Calculated properties

tetragonal Zr₄TiGa in P4/mmm, No. 123 by PBEsol → E_f -0.2 eV per atom
MgIn2SnO6 in R3, +0.5% uniaxial strain along [1-100] by PBEsol → strain energy 0.185 meV atom⁻¹, uniaxial tensile stress (negative in compression) 0.987 GPa
hexagonal ordered Ba₀.₅Ca₀.₅ in P6₃/mmc, No. 194 by PBEsol → resistivity ρ at 300 K 47 micro-ohm cm
Cu2ZnSiO4 in C2/m by r2SCAN → volume per atom 10 Å^3/atom